First-principles data

With rVV10, we obtain for a neutral vacant Ge site (Va_{Ge}) (next to 1 S and 2 Se) in Ge₄S₂TeSe [Pm, No. 6] (relative to the pure elements, supercell of 32 atoms) a defect formation enthalpy ΔHf of 1.51 eV.
With DFT (PBE), we obtain for neutral Ta on the P site (Ta_{P}) in TaNbP₂O₁₀ [P4mm, No. 99] (relative to the pure elements, supercell of 28 atoms) (remark: doubtful) a defect formation enthalpy ΔHf of -0.70 eV.
With DFT (PBE), we obtain for a neutral vacant Sc site (Va_{Sc}) (site 2 of 2) in Sc₃AlGa₂N₆ [C2/m, No. 12] (relative to the pure elements, supercell of 36 atoms) a defect formation enthalpy ΔHf of 8.07 eV.
With DFT (r2SCAN), we obtain for neutral Ti on the W site (Ti_{W}) in TiWN₂ [Pmm2, No. 25] (relative to the pure elements, supercell of 32 atoms) a defect formation enthalpy ΔHf of -1.98 eV.